First-principles data

Q: What does rev-vdW-DF2 give for AlH3(N(CH3)3) adsorbed on Al-terminated RuAl(100) precovered with 2.5 (EtCp) per nm² (surface cell area 1.61 nm²) (remark: the layer rearranges into a higher form than its reference, and a lower one may exist; the search may have missed a lower arrangement of the layer)?
A: The minimum Al(ads)-Al(surf) bond distance is 2.58 Å, the smallest bond length between Al of the adsorbate and Ru of the surface is 2.72 Å, the smallest bond length between H of the adsorbate and Al of the surface is 1.77 Å, the Al-N bond length of the adsorbed species is 2.33 Å, the C-N bond length of the adsorbed species is 1.48 Å and the maximum Al–H bond distance in the adsorbate is 1.78 Å.

Q: What does rev-vdW-DF2 give for Al(N(CH3)2)2Cl adsorbed on Al-terminated NiAl(100)?
A: The minimum Al(ads)-Al(surf) bond distance is 2.52 Å, the smallest bond length between N of the adsorbate and Al of the surface is 2.02 Å, the Al-N bond length of the adsorbed species is 2.01 Å, the maximum C–N bond distance in the adsorbate is 1.49 Å and the Al-Cl bond length of the adsorbed species is 2.17 Å.

Q: What does rev-vdW-DF2 give for AlHI2 adsorbed on Al-terminated Ni2Al3(10-11)?
A: The minimum Al(ads)-Al(surf) bond distance is 2.54 Å, the smallest bond length between I of the adsorbate and Al of the surface is 2.78 Å, the Al-H bond length of the adsorbed species is 1.59 Å and the Al-I bond length of the adsorbed species is 2.74 Å.

Q: What does rev-vdW-DF2 give for AlH(CH3) adsorbed on Al-terminated γ-TiAl(110) precovered with 17.5 Al per nm² (surface cell area 1.37 nm²)?
A: The minimum Al(ads)-Al(surf) bond distance is 2.72 Å, the smallest bond length between H of the adsorbate and Al of the surface is 1.73 Å, the Al-C bond length of the adsorbed species is 1.97 Å, the C-H bond length of the adsorbed species is 1.10 Å and the Al-H bond length of the adsorbed species is 1.78 Å.

Q: What does rev-vdW-DF2 give for Al(C2H5)2(CH3O) on Al-terminated D0₂₃-ZrAl3(110) (remark: some starts fell apart, so it may be short-lived)?
A: The minimum Al(ads)-Al(surf) bond distance is 2.79 Å, the smallest bond length between Al of the adsorbate and Zr of the surface is 2.87 Å, the smallest bond length between C of the adsorbate and Al of the surface is 2.11 Å, the smallest bond length between O of the adsorbate and Al of the surface is 1.90 Å, the maximum Al–C bond distance in the adsorbate is 2.51 Å and the longest C-C bond length in the adsorbate is 1.54 Å.